First-principles data

NbTe2Se (Pm) by r2SCAN+D3(BJ) (remark: doubtful: the cell and its end members may not have kept one structure) → energy of mixing from NbTe3 and NbSe3 in the P21/m structure 21.78 meV/atom